Simulation summary

Calculations on Mn$_3$(PO$_4$)$_2$ [P2$_1$/c] with r2SCAN+U yield a mean Bader charge (Mn) of 1.60 e, a mean Bader charge (P) of 3.87 e and a mean Bader charge (O) of -1.57 e.
With r2SCAN+rVV10, we obtain for BaAg$_2$AsTe$_4$ [I222] a mean Bader charge (Ag) of 0.13 e, a mean Bader charge (Ba) of 1.42 e, a mean Bader charge (As) of 0.13 e and a mean Bader charge (Te) of -0.45 e.
With r2SCAN+rVV10, we obtain for C$_{16}$H$_{11}$BrI$_2$Te [P-1] a mean Bader charge (C) of -0.07 e, a mean Bader charge (H) of 0.07 e, a mean Bader charge (Te) of 1.14 e, a mean Bader charge (I) of -0.38 e and a mean Bader charge (Br) of -0.10 e.
With r²SCAN, we obtain for Ti$_3$PdZn$_4$ [Pmmn] a mean Bader charge (Ti) of 0.81 e, a mean Bader charge (Pd) of -0.96 e and a mean Bader charge (Zn) of -0.37 e.
Calculations on CuWO$_4$ [P2$_1$/c] with r2SCAN+U yield a mean Bader charge (Cu) of 1.33 e, a mean Bader charge (W) of 3.22 e and a mean Bader charge (O) of -1.14 e.
With r²SCAN, we obtain for GdNiC$_2$ [Amm2] a mean Bader charge (Gd) of 1.74 e, a mean Bader charge (Ni) of 0.11 e and a mean Bader charge (C) of -0.93 e.
With r²SCAN, we obtain for Li$_4$AuTl$_3$ [P4/mmm] a mean Bader charge (Li) of 0.86 e, a mean Bader charge (Au) of -1.18 e and a mean Bader charge (Tl) of -0.76 e.
Calculations on Zr$_2$Fe$_2$Al [Cmmm] with r²SCAN yield a mean Bader charge (Zr) of 1.26 e, a mean Bader charge (Fe) of -1.09 e and a mean Bader charge (Al) of -0.34 e.
Calculations on BaMn$_2$O$_3$ [Immm] with r2SCAN+U yield a mean Bader charge (Ba) of 1.51 e, a mean Bader charge (Mn) of 1.43 e and a mean Bader charge (O) of -1.46 e.
With r²SCAN, we obtain for ordered Sr$_{0.5}$Ca$_{0.5}$PdAl$_2$ [Amm2] a mean Bader charge (Sr) of 1.33 e, a mean Bader charge (Ca) of 1.39 e, a mean Bader charge (Pd) of -3.08 e and a mean Bader charge (Al) of 0.86 e.
With r2SCAN+rVV10, we obtain for C$_6$H$_5$F [P4$_3$2$_1$2] a mean Bader charge (C) of 0.05 e, a mean Bader charge (H) of 0.08 e and a mean Bader charge (F) of -0.70 e.
With r²SCAN, we obtain for FePd$_6$Te [P4/mmm] a mean Bader charge (Fe) of 0.86 e, a mean Bader charge (Pd) of -0.19 e and a mean Bader charge (Te) of 0.31 e.
Calculations on Mg$_2$Au$_4$AlSn [R-3m] with r²SCAN yield a mean Bader charge (Mg) of 1.65 e, a mean Bader charge (Au) of -1.35 e, a mean Bader charge (Al) of 1.81 e and a mean Bader charge (Sn) of 0.31 e.
Calculations on ScHf$_2$Si$_2$ [P4/mbm] with r²SCAN yield a mean Bader charge (Sc) of 1.37 e, a mean Bader charge (Hf) of 1.09 e and a mean Bader charge (Si) of -1.78 e.
Calculations on CoInGa$_2$O$_6$ [C2/c] with r2SCAN+U yield a mean Bader charge (Co) of 1.79 e, a mean Bader charge (In) of 1.98 e, a mean Bader charge (Ga) of 1.94 e and a mean Bader charge (O) of -1.27 e.
With r2SCAN+rVV10, we obtain for Ba$_2$ZnGaN [P2$_1$/m] a mean Bader charge (Ba) of 1.26 e, a mean Bader charge (Zn) of -0.01 e, a mean Bader charge (Ga) of -0.84 e and a mean Bader charge (N) of -1.69 e.
Calculations on HfMoSn [I4mm] with r²SCAN yield a mean Bader charge (Hf) of 1.20 e, a mean Bader charge (Mo) of -0.67 e and a mean Bader charge (Sn) of -0.53 e.
With r²SCAN, we obtain for Zr2MoGa2 [P4/mbm] a mean Bader charge (Zr) of 1.41 e, a mean Bader charge (Mo) of -0.42 e and a mean Bader charge (Ga) of -1.20 e.
With r²SCAN, we obtain for NiPdGe2 [Pmc21] a mean Bader charge (Ni) of -0.14 e, a mean Bader charge (Pd) of -0.38 e and a mean Bader charge (Ge) of 0.26 e.
With r²SCAN, we obtain for Ca$_3$AgIn$_3$Sn$_2$ [P-62m] a mean Bader charge (Ca) of 1.37 e, a mean Bader charge (Ag) of -0.86 e, a mean Bader charge (In) of -0.20 e and a mean Bader charge (Sn) of -1.32 e.
Calculations on Co$_5$Ni$_4$Pt$_4$ [I4/m] with r²SCAN yield a mean Bader charge (Co) of 0.39 e, a mean Bader charge (Ni) of 0.18 e and a mean Bader charge (Pt) of -0.67 e.
Calculations on Ti$_6$Fe$_5$Ir [Cmmm] with r²SCAN yield a mean Bader charge (Ti) of 1.30 e, a mean Bader charge (Fe) of -1.13 e and a mean Bader charge (Ir) of -2.20 e.
Calculations on SrAuScSe$_3$ [Cmcm] with r²SCAN yield a mean Bader charge (Sr) of 1.53 e, a mean Bader charge (Au) of -0.24 e, a mean Bader charge (Sc) of 1.82 e and a mean Bader charge (Se) of -1.04 e.
With r2SCAN+rVV10, we obtain for Sr$_5$Si$_2$As$_6$ [Pbam] a mean Bader charge (Sr) of 1.41 e, a mean Bader charge (Si) of 0.74 e and a mean Bader charge (As) of -1.42 e.